## magnesium cadmium zinc sulfide (MgCd2Zn4S7) [Cm], neutral sulfur vacancy (site 6 of 7), calculated in a cell of 28 atoms
r2SCAN+D3(BJ) results
computed largest energy gap near the Fermi level: 2.218 eV
computed E_gap (HOMO-LUMO): 2.218 eV

## Sc2IrAg [Fm-3m]
HSE12s+SOC results
mean density of states in a window of roughly ±0.2 eV centred on EF: 0.409 states/eV per atom
mean magnitude of the group velocity on the Fermi surface: 5.291 10⁵ m/s

## magnesium mercury sulfide (MgHg2S3) [Imm2], (010) face, 12.3 Å thick layer
HSE06 results
ionisation energy: 6.63 eV

## cesium sodium tantalum selenide (CsNa2TaSe4) [I-42m]
GGA-PBEsol results
εs: 8.1

## Ir2AuSi2 [I4/mmm]
r2SCAN+SOC results
mean density of states in a window of roughly ±0.4 eV centred on EF: 0.197 states/eV per atom

## Ga4HgSb4Te [Cm]
SevenNet-l3i5 (machine-learned potential) results
mean atomic volume: 31.0 A^3/atom

## Zn4Si4Bi6SbP [P1]
r²SCAN results
mixing enthalpy with respect to C2 Zn2Si2Bi3Sb and C2 Zn2Si2Bi3P: 7.570 meV/atom

## In2Na2SiS6 [Cc], selenium dopant on a sulfur site (site 1 of 6), sublattice concentration 1/24
PET-OMat-S+D3(BJ) (machine-learned potential) results
substitution energy E_sub: 0.36 eV

## Au-Ag compound Au4Ag [I4/mmm], neutral gold vacancy (next to 12 Au), supercell size: 25 atoms, chemical potential limit: Ag-rich
MACE-MPA-0 (machine-learned potential) results
E_form: 0.44 eV

## Mg3Pt12Ag [P4/mmm]
r²SCAN results
lattice parameter a: 3.950 Å
c: 15.68 Å

## CuCd2GaS4 [I-42m]
HSE06 results
theoretical density: 4.561 g/cc
avg. NN distance rNN: 2.368 Å
lattice parameter a: 5.606 Å
c: 11.27 Å
mean interatomic distance between sulfur and its 4 nearest neighbouring atoms: 2.436 Å

## chromium [Im-3m], (311) face, 3.8 Å thick layer
HLE17 results
remark: doubtful: the run may have ended in a false, metastable or unconverged electronic or spin state
mean density of states in a window of roughly ±0.2 eV centred on EF: 0.624 states/eV per atom
spin polarisation near the Fermi level: -10.04 %
largest atomic spin magnetic moment: 4.589 μ_B

## TaS2 [R-3m], Pt substituting for Ta, 25% Pt
rVV10 results
mean density of states in a window of roughly ±0.4 eV centred on EF: 0.413 states/eV per atom

## Hf2MoZn2 [Cmmm]
r²SCAN results
E_f: -0.13 eV per atom

## francium scandium selenide (FrScSe2) [P6_3/mmc]
r2SCAN+rVV10 results
computed largest energy gap near the Fermi level: 1.671 eV
computed E_gap (HOMO-LUMO): 1.671 eV

## Be2ZnHgS4 [Pm]
PET-OMat-S (machine-learned potential) results
E_f: -0.72 eV per atom

## Mn-Ga compound Mn2Ga5 [P4/mbm], (100) face, 4.3 Å thick layer
LDA results
mean density of states in a window of roughly ±0.2 eV centred on EF: 0.649 states/eV per atom
spin polarisation near the Fermi level: -28.37 %
largest atomic spin magnetic moment: 1.969 μ_B

## Fe-Pt-Ni compound FePt2Ni2 [R3m], (11-20) face, 9.3 Å thick layer
optB88-vdW results
net magnetic moment μ: 0.96 μ_B/atom

## Al4AsSb3 [I-42m]
MACE-MPA-0 (machine-learned potential) results
single-crystal elastic constant C44: 34.60 GPa
highest Γ-point phonon frequency of the simulation cell: 300.3 cm-1
ν_VRH: 0.293
estimated Vickers hardness (empirical correlation): 4.026 GPa
polycrystalline longitudinal sound velocity: 4.742 km/s
shear sound speed (polycrystalline): 2.565 km/s

## Zr2AuGe2 [P4/mbm], (100) surface, 10.2 Å film
MS1 results
mean density of states in a window of roughly ±0.2 eV centred on EF: 0.637 states/eV per atom

## Hg2AgBS4 [Pmn2_1]
r²SCAN results
lattice parameter a: 7.796 Å
lattice parameter b: 6.619 Å
c: 6.456 Å

## Ta-Ir-Rh compound TaIrRh [P6_3/mmc]
HSE06 results
computed band gap Eg: 0.00 eV

## Cs2Ti2Te3Se [P1]
HSE06 results
E_f: -1.18 eV per atom

## In5P4Sb, thin (010)-oriented layer, roughly 11 Å in thickness, a {110} face of the cubic parent, outermost phosphorus substituted with arsenic
r²SCAN results
EA: 3.97 eV